Calculated properties

Q: What does PET-OMAD-S (machine-learned potential) give for Sr$_2$HfS$_4$ [#55]?
A: The bulk modulus is 57 GPa.

Q: What does DFT-PBEsol give for CsRbLiBi [P21/m]?
A: The bulk modulus is 12 GPa.